Computed values

Ag4Bi3SbO4S4 [I4mm]
functional: DFT-PBEsol
theoretical band gap: 0.4 eV

Ba2Fe2OSe2Br2 [I4/mmm]
functional: DFT-HSE06
remark: doubtful
theoretical band gap: 1.0 eV

Ti3N2 [R-3c], on the lattice of Zr3N2
functional: DFT-PBEsol
theoretical band gap: 0.0 eV

Y2CF2 [P-3m1]
functional: B1WC
theoretical band gap: 2.0 eV